We ran revPBE on NaCl-type strontium sulfide and found that its hole effective mass (harmonic mean over directions) is 0.569 m0.

When CdTe (cadmium telluride) is calculated with PBEsol, the hole effective mass (harmonic mean over directions) is 0.136 m0, the Hill shear modulus is 14.03 GPa, the VRH-averaged elastic modulus E is 37.82 GPa, the elastic modulus C11 is 52.83 GPa and the elastic modulus C12 is 35.84 GPa. When CdTe (F-43m) is measured, the hole mass is 0.72 m_e, the shear modulus is 14.2 GPa, the Young's modulus is 38.4 GPa, the C11 is 53.5 GPa (cubic) and the C12 is 38.4 GPa (zincblende, 77 K).

When B1 sodium fluoride (-3% uniaxial strain parallel to [110]) is calculated with PBE, the hole effective mass (harmonic mean over directions) is 2.422 m0, the energy difference ΔE with respect to the unstrained lattice is 2.630 meV atom⁻¹ and the longitudinal stress in uniaxial tension (+) or compression (−) is -2.212 GPa.

We ran LDA (VWN) on antifluorite Na2S in Fm-3m (remark: doubtful) and found that its hole effective mass (harmonic mean over directions) is 0.900 m0.

We ran PBEsol on half-Heusler ScNiSb (at p = 10 GPa) (remark: doubtful: the gap is so narrow that the bands may be inverted) and found that its hole effective mass (harmonic mean over directions) is 0.380 m0.

When YScGaN3 in P3m1, #156 ((0001) biaxial strain, ε = -0.75%) is calculated with LDA, the hole effective mass (harmonic mean over directions) is 0.599 m0.

We ran PBEsol on HfSiC2 in P3m1, #156 (remark: doubtful) and found that its hole effective mass (harmonic mean over directions) is 0.926 m0.

We ran PBEsol on NaTaN2 in R-3m, #166 ((11-20) biaxial strain, ε = -1.6%) and found that its hole effective mass (harmonic mean over directions) is 0.347 m0, its Hill shear modulus is 111.9 GPa, its VRH-averaged elastic modulus E is 272.6 GPa, its energy difference ΔE with respect to the unstrained lattice is 6.839 meV atom⁻¹ and its half-trace of the in-plane stress tensor (compression negative) is -5.794 GPa.

When HfNiSi in F-43m, #216 is calculated with SCAN, the hole effective mass (harmonic mean over directions) is 0.676 m0, the Hill shear modulus is 99.23 GPa, the VRH-averaged elastic modulus E is 249.4 GPa, the elastic modulus C11 is 303.4 GPa and the elastic modulus C12 is 104.6 GPa.

When ScAlAs2 in P-4m2 is calculated with r²SCAN, the hole effective mass (harmonic mean over directions) is 0.914 m0.

We ran PBEsol on InAl2N3 in I-4m2, #119 (remark: doubtful) and found that its hole effective mass (harmonic mean over directions) is 0.494 m0.

When TiSiC2 in P3m1, #156 (-2% uniaxial strain parallel to [0001]) is calculated with GLLB-SC, the hole effective mass (harmonic mean over directions) is 0.513 m0.

We ran GLLB-SC on B3N2P in I-4m2 (remark: doubtful) and found that its hole effective mass (harmonic mean over directions) is 0.425 m0.

When B2NP in P3m1, #156 ((0001) biaxial strain, ε = +0.75%) is calculated with PBE, the hole effective mass (harmonic mean over directions) is 0.331 m0, the energy difference ΔE with respect to the unstrained lattice is 1.336 meV atom⁻¹ and the half-trace of the in-plane stress tensor (compression negative) is 3.827 GPa.

We ran r²SCAN+rVV10 on B1 calcium sulfide (under uniaxial strain of +2% in the [001] direction, other dimensions fixed) and found that its hole effective mass (harmonic mean over directions) is 0.522 m0, its energy difference ΔE with respect to the unstrained lattice is 3.918 meV atom⁻¹ and its longitudinal stress in uniaxial tension (+) or compression (−) is 2.544 GPa.

When BAlP2 in R3m is calculated with TPSS, the hole effective mass (harmonic mean over directions) is 0.357 m0.

We ran PBEsol on InP (indium phosphide) and found that its hole effective mass (harmonic mean over directions) is 0.112 m0, its Hill shear modulus is 32.37 GPa, its VRH-averaged elastic modulus E is 83.61 GPa, its elastic modulus C11 is 94.82 GPa, its elastic modulus C12 is 52.75 GPa and its elastic modulus C44 is 43.23 GPa. In experiments on it, the hole mass is 0.4 m_e (298 K), the shear modulus is 34 GPa, the Young's modulus is 93.8 GPa (zincblende, isotropic polycrystal average), the C11 is 102 GPa (zincblende), the C12 is 58 GPa (cubic, single crystal, 298 K) and the C44 is 46 GPa (single crystal, 298 K).

We ran PBEsol on CaBe2P2 in P-3m1, #164 and found that its hole effective mass (harmonic mean over directions) is 0.261 m0.

We ran RPBE on PbZnS2 in P-4m2, #115 (lattice fixed to that of CdZnS2) and found that its hole effective mass (harmonic mean over directions) is 0.482 m0.

When zinc-blende ZnS in F-43m, #216 is calculated with revPBE+D3(BJ), the hole effective mass (harmonic mean over directions) is 0.377 m0. As measured, ZnS (F-43m) has a hole mass of 0.59 m_e (zincblende, 300 K).

When cubic BAs in F-43m (+4.5% uniaxial strain along [111]) is calculated with GFN1-xTB (tight binding), the hole effective mass (harmonic mean over directions) is 0.215 m0, the energy difference ΔE with respect to the unstrained lattice is 26.47 meV atom⁻¹ and the longitudinal stress in uniaxial tension (+) or compression (−) is 13.92 GPa.

When spinel magnesium orthosilicate is calculated with BLYP (remark: doubtful), the hole effective mass (harmonic mean over directions) is 3.373 m0.

We ran PBE+D3(BJ) on AlN (aluminum nitride) (at p = 6 GPa) and found that its hole effective mass (harmonic mean over directions) is 0.681 m0.

We ran LDA on β-potassium bismuth sulfide (lattice fixed to that of TlBiS2) (remark: doubtful) and found that its hole effective mass (harmonic mean over directions) is 1.683 m0.